Calculated properties

| Compound | Space group | Case | Functional | Remark | Result | experimental value |
|---|---|---|---|---|---|---|
| In2GaN3 | Cmc21 | (100) surface, 5.2 Å film | LDA | doubtful: it includes the strain energy of another functional's geometry | specific surface energy 1.80 J/m2 | - |
| Pb2HfTiO6 | Cm | neutral vacant Pb site (Va_Pb), 30-atom cell | GGA-PBE | - | average displacement of first-nearest-neighbor atoms away from the defect site 0.225 Å; maximum change in position of a host atom 0.622 Å | - |
| Ge2SSe | - | sheet | GGA-PBEsol | - | unit-cell parameter a 3.846 Å; b 4.051 Å; mean nearest-neighbour distance 2.439 Å; vertical distance between the top and bottom atoms 2.487 Å; mean Ge–neighbor distance (3 nearest neighbors) 2.539 Å | - |
| L12 AuCu3 (111) | - | 4.4 Å film | GGA-PBE | - | work function Φ 4.95 eV | - |
| Ge2Sc2Se5 | P-3m1 | sheet, 1 layer | rev-vdW-DF2 | - | E_vac − E_CBM 5.09 eV | - |
| IrSbS (100) | Pmn21 | 5.8 Å film | revPBE | - | computed band-gap energy 0.00 eV | - |
| TiTaAl2 | Pmmm | neutral vacant Ta site (Va_Ta), 32-atom cell | GGA-PBEsol | - | DOS within ~0.4 eV of E_F 0.683 states/eV per atom | - |
| iodine(III) fluoride | Cmc21 | - | HSE | - | computed band-gap energy 3.25 eV | - |
| CoPd (100) | Pmmn | 5.3 Å film | LDA | - | net magnetization 1.10 μB/atom | - |
| ThB6 | Pm-3m | Zr substituting for Th, 1 in 4 | PET-OMat-S (machine-learned potential) | - | ΔE_sub 2.30 eV | - |
| CrSiS3 | - | sheet | GGA-PBE | not the ground state | E_form -0.62 eV/atom | - |
| zinc-blende gallium monoarsenide | F-43m | C dopant on an As site (C_As), 1 in 16 | PET-OMat-S+D3(BJ) (machine-learned potential) | - | ΔE_sub 2.01 eV | - |
| CoAg | R-3m | Cd dopant on an Ag site (Cd_Ag), 1 in 16 | MACE-MPA-0 (machine-learned potential) | - | ΔE_sub -0.19 eV | - |
| ZnS | Cm | Cd substituting for Zn (site 5 of 5), 1 in 15 | HSE06@PBE | - | computed max. energy gap near E_F 3.262 eV; computed HOMO-LUMO gap 3.262 eV | undoped ZnS (zinc blende, F-43m): band gap = 3.68 eV (direct, bulk) |
| TiWN | P3m1 | - | revPBE | - | DOS within ~0.2 eV of E_F 0.405 states/eV per atom; Fermi velocity averaged over the Fermi surface 5.393 10⁵ m/s | - |
| MgZnCd2O4 | Cmc21 | - | GGA-PBEsol | - | volume per atom 13.9 Å^3/atom | - |
| TiMoC (11-20) | P3m1 | 6.0 Å film | GGA-PBE | - | specific surface energy 3.00 J/m2 | - |
| YLuO3 (11-20) | P3m1 | 7.3 Å film | MACE-MPA-0 (machine-learned potential) | - | specific surface energy 1.36 J/m2 | - |
| Bi2Sb4Te5Se | P3m1 | - | LDA | doubtful: it includes the strain energy of another functional's geometry | mixing energy relative to Bi6Te5Se and Sb6Te5Se in the P3m1 structure 7.338 meV atom⁻¹ | - |
| Li8SO3 | Pm-3m | - | GGA-PBE | doubtful: the cell and its end members may not have kept one structure | mixing energy relative to Li2O and Li2S in the Fm-3m structure 108.4 meV atom⁻¹ | - |
| Mg2SO | P4/mmm | F substituting for S, under +0.5% of biaxial strain in the (001) plane, 1 in 8 | PET-MAD-S 1.6+D3(BJ) (machine-learned potential) | - | ΔE_sub -2.30 eV | - |
| Co2TiSnO6 | R3 | - | r²SCAN+rVV10 | doubtful: it includes the strain energy of another functional's geometry | E_form -2.02 eV/atom | - |
| rhodium monoboride (10-10) | P63/mmc | 5.8 Å film | PET-OMat-S (machine-learned potential) | - | specific surface energy 2.19 J/m2 | - |
| TiSnS4 | C2/m | sheet, 1 layer | PBE+D3(BJ) | - | mean nearest-neighbour distance 2.472 Å; vertical distance between the top and bottom atoms 2.926 Å; unit-cell parameter a 3.511 Å; b 6.222 Å | - |